Simulation summary

Crystal; Space group; Theory; Remark; Result
tetragonal Ba₂ZrO₄ (001) on cubic gallium antimonide (100), lattice match 2; -; r²SCAN+rVV10 with HSE06 band edges; -; "valence offset (film less substrate) -3.39 eV; conduction offset (film less substrate) 0.607 eV"
trigonal tin diselenide (0001)/cubic polonium dioxide (111); -; r²SCAN+rVV10; -; "work of separation 0.409 J/m²; shortest distance across 3.41 Å; interface dipole -0.378 eV"
tetragonal InPS₄ (100)/cubic indium phosphide (100); -; r²SCAN+rVV10; -; "shortest distance across 2.11 Å; interface dipole -0.109 eV"
cubic carbon (110)/c-BN (110); -; r²SCAN+rVV10; -; "work of separation 7.44 J/m²; shortest distance across 1.53 Å"
L12 ThRh₃ (100) contact on P-AuBr (001); -; r²SCAN+rVV10 with HSE06 band edges; this method failed a lab check: a barrier's change between two metals on one substrate; "electron barrier 1.54 eV; hole barrier 0.961 eV"
cubic LaPd₃ (111)/orthorhombic lanthanum yttrium oxide (110), lattice match 2; -; r²SCAN+rVV10; this method failed a lab check: work of separation; work of separation 1.76 J/m²
tin selenide/PtSeS heterobilayer; -; r²SCAN+rVV10; unreliable, as it has next to no gap; "binding energy 21.6 meV/Å²; spacing 3.12 Å; interface dipole -0.535 eV"
indium oxychloride/WTeSe heterobilayer; -; r²SCAN+rVV10 with HSE06 band edges; -; electron barrier from the lower sheet into the upper -0.513 eV
cubic YSc₃O₆; Ia3̄; DFT-PBEsol; -; computed least direct gap 3.70 eV
titanium disilicide (001) [Fddd] contact on orthorhombic barium germanate (001), lattice match 2; -; r²SCAN+rVV10 with HSE06 band edges; this method failed a lab check: a barrier's change between two metals on one substrate; "electron barrier 0.215 eV; hole barrier 5.29 eV"
trigonal CaMg₂As₂ (101̄1)/orthorhombic indium monosulfide (010); -; r²SCAN+rVV10; -; "work of separation 0.864 J/m²; shortest distance across 2.38 Å; interface dipole -2.19 eV"
HfTiN2; R-3m; DFT-r2SCAN; -; "shear modulus 179 GPa; Young's modulus 441 GPa"
cubic iridium (100)/NiAs-type rhodium monotelluride (101̄0); -; r²SCAN+rVV10; -; "work of separation 2.88 J/m²; shortest distance across 2.46 Å; contact potential 0.907 eV"
Fm-3m Al(111) on I-42d AgGaTe2(101); -; r²SCAN+rVV10; -; "shortest distance across 2.53 Å; interface dipole -0.278 eV"
defect chalcopyrite zinc aluminum selenide (100)/silica (110) [I4̄2d], lattice match 2; -; r²SCAN+rVV10; -; shortest distance across 1.72 Å
monoclinic Ir₄Si₅ (001) contact on hexagonal YCuO₂ (112̄0), lattice match 2; -; r²SCAN+rVV10 with HSE06 band edges; this method failed a lab check: a barrier's change between two metals on one substrate; "electron barrier 1.79 eV; hole barrier 2.14 eV"